DFT results

When rhombohedral LiTbSe₂ (101̄4) (R3̄m) (LiTbSe₂-terminated, with LiTbSe₂ beneath) is calculated with DFT-r2SCAN (remark: 4f levels left out), the isotropic part of the surface stress tensor (positive for tension) is 0.7 N/m.
When orthorhombic BiGaO₃ (001) (Pcca) (terminated by a half layer of O, with Ga beneath) is calculated with DFT-r2SCAN, the isotropic part of the surface stress tensor (positive for tension) is 1.0 N/m.
We ran DFT-r2SCAN on monoclinic Ba₂CrO₅ (201̄) (C2/m) (terminated by 2 O, with Cr beneath) and found that its isotropic part of the surface stress tensor (positive for tension) is 0.2 N/m.
We ran DFT-r2SCAN on cubic Cr₃IrN (110) (Pm3̄m) (terminated by a half layer of Cr, with CrIrN beneath) and found that its isotropic part of the surface stress tensor (positive for tension) is 0.2 N/m.
We ran DFT-r2SCAN on θ-CuGa₂ (101) (P4/mmm) (Ga-terminated, with Cu beneath) and found that its isotropic part of the surface stress tensor (positive for tension) is 0.2 N/m.
When Nb₂GaC MAX phase (101̄0) (terminated by a half layer of C, with Nb₂Ga beneath) is calculated with DFT-r2SCAN, the isotropic part of the surface stress tensor (positive for tension) is 0.6 N/m.
When cubic Mn₂CoAl (110) (F4̄3m) (Mn₂CoAl-terminated, with Mn₂CoAl beneath) is calculated with DFT-r2SCAN, the isotropic part of the surface stress tensor (positive for tension) is 0.3 N/m.
We ran r2SCAN+rVV10 on orthorhombic AuIn₄S₃ (001) (Pmmn) (In-terminated, with Au beneath) and found that its isotropic part of the surface stress tensor (positive for tension) is -0.5 N/m.
When the (100) surface of Heusler Co2TiAl (Fm-3m) (ending in half a plane of Co over TiAl) is calculated with DFT-r2SCAN, the isotropic part of the surface stress tensor (positive for tension) is 2.9 N/m.
When the (010) surface of Sr3Au4Si4 (Immm) (ending in Sr3Au4Si4 over Sr3Au4Si4) is calculated with DFT-r2SCAN, the isotropic part of the surface stress tensor (positive for tension) is 0.7 N/m.
We ran DFT-r2SCAN on orthorhombic CaAu₄Si₂ (110) (Cmmm) (terminated by a half layer of Ca, with Au beneath) and found that its isotropic part of the surface stress tensor (positive for tension) is 1.5 N/m.
When the (100) surface of BaCrS2 (P4/nmm) (ending in BaCrS2 over BaCrS2) is calculated with DFT-r2SCAN, the isotropic part of the surface stress tensor (positive for tension) is 1.1 N/m.